Simulation summary

crystal; space group; case; theory; result
MnRuIrGe; F-43m; neutral Ru vacancy, 32-atom cell; GGA-PBEsol; "density of states within about 0.4 eV of the Fermi energy 0.505 states/eV per atom; spin polarization P close to the Fermi level 86.86 %; M_tot per cell 30.06 Bohr magnetons; maximum local spin moment 3.463 Bohr magnetons"
MnRu₄FeGa₂; #123; Si_Ga defect (site 1 of 2), sublattice concentration 1/8; r²SCAN; "density of states within about 0.4 eV of the Fermi energy 0.607 states/eV per atom; M_tot per cell 22.39 Bohr magnetons; maximum local spin moment 3.174 Bohr magnetons"
Mg₆In₂Ga; #189; Gaᵢ× defect, periodic cell with 27 atoms; r²SCAN; density of states within about 0.4 eV of the Fermi energy 0.306 states/eV per atom
Co₂PtNiAl₄; #166; -; GGA-PBEsol; "density of states within about 0.4 eV of the Fermi energy 0.554 states/eV per atom; spin polarization P close to the Fermi level -12.38 %; maximum local spin moment 0.403 Bohr magnetons"